Simulation summary

With optB88-vdW//rev-vdW-DF2, we obtain for the reaction Si2H6* → SiH3SiH2* + H* on Mo(321) precovered with 7.2 Cl per nm² (1.11 nm² cell) (remark: the same calculation in rev-vdW-DF2 missed its lab check on clean surfaces' barriers; the layer rearranges into a higher form than its reference, and a lower one may exist) an apparent activation barrier, referenced to the gas-phase reactant of -0.53 eV.
Calculations on CpRu(CO)2Et* → CpRu(CO)2(C2H4)* + H* on Ru(10-15) with 8.9 CO per nm² preadsorbed (surface cell area 1.69 nm²) with optB88-vdW//rev-vdW-DF2 (remark: the same calculation in rev-vdW-DF2 missed its lab check on clean surfaces' barriers; any barrier to entering the layer is left out) yield an apparent activation barrier, referenced to the gas-phase reactant of -0.87 eV.